Task: estimate the HSEsol result for the Zr$_{4}$C$_{2}$TeSe(11$\bar{2}$0) surface (P$\bar{6}$m2, no. 187) (film 3.5 angstroms in thickness) (remark: doubtful: it includes the strain energy of another functional's geometry).
Answer: surface energy 1.57 J/m2

Q: What does r2SCAN+rVV10 give for the (100) surface of K3H2F (Immm) (9.7 Å film)?
A: The surface energy is 0.43 J/m2.

Q: What does r2SCAN give for the KZnSb(11$\bar{2}$0) surface (P6$_{3}$/mmc, no. 194) (film 4.5 angstroms in thickness)?
A: The surface energy is 0.45 J/m2.

Q: What does r2SCAN give for the (100) surface of Mg3ZnO4 (Imm2) (5.2 Å film)?
A: The surface energy is 1.32 J/m2.

Task: estimate the r2SCAN result for the RhNiP(100) surface (P4/nmm, no. 129) (film 5.2 angstroms in thickness).
Answer: surface energy 1.91 J/m2

Task: estimate the r2SCAN result for the Ti$_{2}$NbMoC$_{4}$(11$\bar{2}$0) surface (R$\bar{3}$m, no. 166) (film 6.1 angstroms in thickness).
Answer: surface energy 3.28 J/m2

Q: What does HSE06 give for the (110) surface of Ta4Mo5 (I4/mmm) (6.8 Å film) (remark: doubtful: it includes the strain energy of another functional's geometry)?
A: The surface energy is 3.06 J/m2.

Q: What does rev-vdW-DF2 give for the (101) surface of SrCu4Sn2 (I4/mcm) (14.0 Å film) (remark: doubtful: it includes the strain energy of another functional's geometry)?
A: The surface energy is 0.92 J/m2.

Q: What does BLYP+U+SOC give for the (100) facet of DyAu₂Al₂ (No. 129) (4.3 Å film) (remark: doubtful: it includes the strain energy of another functional's geometry)?
A: The surface energy is 0.69 J/m2.

Q: What does PBEsol give for the (010) surface of Sc5ZrRh6 (Cmmm) (13.5 Å film)?
A: The surface energy is 1.72 J/m2.

Q: What does HSEsol give for the Nb$_{2}$Co$_{3}$Al(10$\bar{1}$0) surface (P6$_{3}$/mmc, no. 194) (film 8.4 angstroms in thickness) (remark: doubtful: it includes the strain energy of another functional's geometry)?
A: The surface energy is 2.98 J/m2.

Q: What does PET-MAD-S 1.6 (machine-learned potential) give for the Ti$_{6}$CSb$_{2}$(111) surface (Fm$\bar{3}$m, no. 225) (film 4.8 angstroms in thickness)?
A: The surface energy is 1.41 J/m2.

Q: What does WC give for the pyrite-type zinc peroxide(001) surface (film 4.9 angstroms in thickness)?
A: The surface energy is 0.87 J/m2.

Task: estimate the r2SCAN+SOC result for the Ti$_{3}$Ir$_{2}$Zn$_{3}$(10$\bar{1}$0) surface (P$\bar{6}$2m, no. 189) (film 12.0 angstroms in thickness) (remark: doubtful: it includes the strain energy of another functional's geometry).
Answer: surface energy 2.34 J/m2

Task: estimate the HSE06 result for the Pd$_{8}$GaGe$_{2}$(001) surface (Immm, no. 71) (film 5.8 angstroms in thickness) (remark: doubtful: it includes the strain energy of another functional's geometry).
Answer: surface energy 1.34 J/m2

Task: estimate the LDA result for the (010) surface of Rh6NiAl5 (Cmmm) (18.8 Å film) (remark: doubtful: it includes the strain energy of another functional's geometry).
Answer: surface energy 2.50 J/m2

Q: What does r2SCAN give for the (001) surface of Al2VO5 (Cmcm) (9.6 Å film)?
A: The surface energy is 0.99 J/m2.

Q: What does PBEsol give for the CaHOAt(010) surface (C2/m, no. 12) (film 6.2 angstroms in thickness)?
A: The surface energy is 0.36 J/m2.

Task: estimate the r2SCAN-L result for the Pd$_{2}$Al(100) surface (I4/mmm, no. 139) (film 13.2 angstroms in thickness) (remark: doubtful: it includes the strain energy of another functional's geometry).
Answer: surface energy 1.81 J/m2

Q: What does PBEsol give for the FeRhS$_{4}$(010) surface (P2$_{1}$/c, no. 14) (film 5.5 angstroms in thickness)?
A: The surface energy is 0.94 J/m2.

Q: What does HSE12 give for the MgCd$_{4}$O$_{5}$(001) surface (I4/m, no. 87) (film 6.9 angstroms in thickness) (remark: doubtful: it includes the strain energy of another functional's geometry)?
A: The surface energy is 0.67 J/m2.

Q: What does PBEsol give for the aluminum tetraoxycarbide(010) surface (Cmc2$_{1}$, no. 36) (film 8.6 angstroms in thickness)?
A: The surface energy is 2.52 J/m2.

Q: What does HSE06 give for the Mg$_{2}$Rh(110) surface (Cmcm, no. 63) (film 12.4 angstroms in thickness) (remark: doubtful: it includes the strain energy of another functional's geometry)?
A: The surface energy is 1.38 J/m2.

Q: What does HSE06 give for the CsTlTe(11$\bar{2}$0) surface (P3m1, no. 156) (film 7.5 angstroms in thickness)?
A: The surface energy is 0.14 J/m2.

Q: What does vdW-DF3-opt2 give for the (110) surface of SrCa2Al (P4/mmm) (10.7 Å film) (remark: doubtful: it includes the strain energy of another functional's geometry)?
A: The surface energy is 0.57 J/m2.

Task: estimate the PBEsol+SOC result for the NpPt(010) surface (Cmcm, no. 63) (film 5.1 angstroms in thickness) (remark: doubtful: differences from other cells or methods may come from unequal k-meshes, smearings or other settings).
Answer: surface energy 1.29 J/m2

Task: estimate the PBEsol+D3 result for the K$_{2}$PbSeTe(010) surface (P2$_{1}$/m, no. 11) (film 6.8 angstroms in thickness) (remark: doubtful: it includes the strain energy of another functional's geometry).
Answer: surface energy 0.35 J/m2

Q: What does r2SCAN give for the BaSr$_{2}$Mg$_{2}$In$_{2}$(11$\bar{2}$0) surface (R$\bar{3}$m, no. 166) (film 5.2 angstroms in thickness)?
A: The surface energy is 0.54 J/m2.

Task: estimate the r2SCAN result for the ZrTiAs$_{2}$(11$\bar{2}$0) surface (P$\bar{3}$m1, no. 164) (film 3.7 angstroms in thickness) (remark: doubtful).
Answer: surface energy 1.05 J/m2

Q: What does BEEF-vdW give for the VFePt$_{2}$(100) surface (Pmmn, no. 59) (film 8.6 angstroms in thickness) (remark: doubtful: it includes the strain energy of another functional's geometry)?
A: The surface energy is 1.89 J/m2.

Q: What does HSE06 give for the Pt$_{4}$Sn(001) surface (Imma, no. 74) (film 14.7 angstroms in thickness) (remark: doubtful: it includes the strain energy of another functional's geometry)?
A: The surface energy is 1.69 J/m2.

Task: estimate the vdW-DF2 result for the (010) surface of RhPt2Ge4 (C2/m) (8.4 Å film) (remark: doubtful: it includes the strain energy of another functional's geometry).
Answer: surface energy 0.87 J/m2